DFT results

Calculations on the hydroxylated MgO(111) surface (13.1 bridging OH per nm²) after adsorption of 2.2 HF per nm² (0.92 nm² supercell) with r2SCAN+rVV10 (remark: a rebuilt layer, which a real surface needn't reach; from a provisional projection) yield a mean ICOHP for F-Mg pairs where the added F binds to 3 Mg of -1.18 eV and an ICOBI-derived mean bond order of F–Mg bonds formed by added F having 3 Mg in the first coordination shell of 0.09.